DFT results

Task: estimate the PBEsol+DMFT at 600 K result for RbCrCl3 (P4/mbm) (double counting: following, kelvin: 600).
Answer: magnetic-ion share of the DOS at whichever edge of that gap has the smaller share 81 %